DFT results

| Crystal | Space group | System | Theory | Remark | Result |
|---|---|---|---|---|---|
| Al₄CuPtIr₂ | C222, orthorhombic | - | HSE06 | without LO-TO splitting | highest-frequency Γ mode without LO–TO splitting 481 cm^-1 |
| NbMoSi4 | C2/m | at 4.5 GPa | r²SCAN | - | V/N 14 A^3/atom |
| Mg₄SSe₂Te | Pmm2, orthorhombic | - | WC | without LO-TO splitting | highest-frequency Γ mode without LO–TO splitting 341 cm^-1 |
| GeSn4C | Cm | at 3 GPa | r²SCAN | - | V/N 25 A^3/atom |
| Pb₂Cd₄Se₃STe₂ | C2, monoclinic | - | SevenNet-l3i5 (machine-learned potential) | - | V/N 35 A^3/atom |
| CrCuTe4 | P2/m | -3% biaxial strain in the (100) plane | r2SCAN+rVV10 | - | total magnetic moment per atom 0.5 μB per atom |
| CaSiAs₂ | I4̄2d, tetragonal | - | PET-OMat-S (machine-learned potential) | - | lowest optical phonon frequency at Γ (imaginary shown as negative) 60.71 cm^-1 |
| Ca₄GeSe₅ | I4, tetragonal | - | HSEsol | - | V/N 25 A^3/atom |
| NbTi₃C₄ | R3̄m, rhombohedral | - | r²SCAN | - | V/N 10 A^3/atom |
| Hf2Zr2N3 | I4/mmm | - | optPBE-vdW | doubtful: it includes the strain energy of another functional's geometry | heat of formation -1.6 eV per atom |
| phi-In₂Ag | - | (110) in-plane biaxial strain of -4.5% | HISS | - | lowest optical phonon frequency at Γ (imaginary shown as negative) 44.51 cm^-1 |
| K2PbSe2O8 | R-3m | - | HSE06+BSE | - | lowest direct exciton binding energy 1.548 eV; lowest bright exciton energy 4.116 eV; refractive index at λ = 589 nm from the Bethe–Salpeter equation 1.934 |
| ZnPb₄S₅ | I4, tetragonal | - | MACE-MPA-0 (machine-learned potential) | - | heat of formation -0.5 eV per atom |
| Zn₃Cd₂S₄Se | I4̄m2, tetragonal | - | PET-MAD-S 1.6 (machine-learned potential) | - | V/N 22 A^3/atom |
| NbZrB₄ | Pmmm, orthorhombic | 1/1 SL | PBEsol+DMFT | - | largest persistent d-electron local moment in the paramagnet 0.077 μB; max. instantaneous d moment 1.677 μB; mass enhancement m*/m 1.048 |
| Rb₂HSeI | P2₁/m, monoclinic | - | PET-OMAD-S+D3(BJ) (machine-learned potential) | doubtful: it relaxed to a cell whose proportions differ from the given one's by over 8% | Hill-averaged shear modulus G_H 5.17 GPa; aggregate Young's modulus Y (VRH) 13.49 GPa; Poisson's ratio ν_H in the Hill approximation 0.305; longitudinal sound speed in the polycrystalline material 2.159 km/s; polycrystalline transverse sound velocity 1.143 km/s; θ_D^el 120.2 K |